First-principles data

Formula	Space group	System	Method	Result
Cu$_{2}$ZnSn$_{0.75}$Ge$_{0.25}$S$_{4}$	Pmn2$_{1}$	disordered solid solution	r2SCAN meta-GGA	mean first-shell distance R for Sn–S pairs 2.43 Å; mean first-shell distance R for Ge–S pairs 2.27 Å
Ni$_{x}$Zn$_{1-x}$CO$_{3}$ (x = 0.75)	R$\bar{3}$c	disordered solid solution	r2SCAN+U	mean first-shell distance R for Ni–O pairs 2.08 Å; mean first-shell distance R for Zn–O pairs 2.10 Å
Y$_{x}$Sr$_{1-x}$B$_{6}$ (x = 0.5)	Pm$\bar{3}$m	disordered solid solution	r2SCAN meta-GGA	mean first-shell distance R for Y–B pairs 3.03 Å; mean first-shell distance R for Sr–B pairs 3.05 Å
RhIn$_{1-x}$Ga$_{x}$ (x = 0.267)	Pm$\bar{3}$m	disordered solid solution	r2SCAN meta-GGA	mean first-shell distance R for Rh–In pairs 2.76 Å; mean first-shell distance R for Rh–Ga pairs 2.67 Å
Hf$_{x}$Sc$_{1-x}$Ge$_{2}$ (x = 0.75)	Cmcm	disordered solid solution	r2SCAN meta-GGA	mean first-shell distance R for Hf–Ge pairs 2.88 Å; mean first-shell distance R for Sc–Ge pairs 2.88 Å
HfSe$_{1.875}$S$_{1.125}$	P2$_{1}$/m	disordered solid solution	r2SCAN+rVV10	mean first-shell distance R for Hf–Se pairs 2.76 Å; mean first-shell distance R for Hf–S pairs 2.69 Å; average Se–Se nearest-neighbor distance 2.36 Å; mean first-shell distance R for Se–S pairs 2.23 Å; average S–S nearest-neighbor distance 2.08 Å
Ti0.233Ta0.767C	Fm-3m	random alloy	r2SCAN meta-GGA	mean first-shell distance R for Ti–C pairs 2.21 Å; mean first-shell distance R for Ta–C pairs 2.22 Å
Ni$_{1-x}$Rh$_{x}$ (x = 0.508)	Fm$\bar{3}$m	disordered solid solution	r2SCAN meta-GGA	average Ni–Ni nearest-neighbor distance 2.57 Å; mean first-shell distance R for Ni–Rh pairs 2.60 Å; average Rh–Rh nearest-neighbor distance 2.63 Å